Simulation summary

With DFT-r2SCAN, we obtain for the interfacial fluorine interstitial in coincidence-matched Al3Sc(111)/Ru(0001) (most stable interstitial site, one solute atom per 0.87 nm², matched at 3:13 surface cells, rotated by 16.1°, Ru strained by 2.7% and 2.7%) (remark: not checked against measurements; an idealized interface, with no sites tried inside the Ru) a segregation energy, E_seg, with the solute at an interstitial site in bulk Al3Sc as reference (negative for attraction) of -0.88 eV. With DFT-r2SCAN, we obtain for interstitial C at the Σ5 (310)[001] symmetric tilt grain boundary in L12 Al3Sc (most stable interstitial site, one solute atom per 1.06 nm²) (remark: not checked against measurements) a segregation energy, E_seg, with the solute at an interstitial site in bulk Al3Sc as reference (negative for attraction) of -0.86 eV.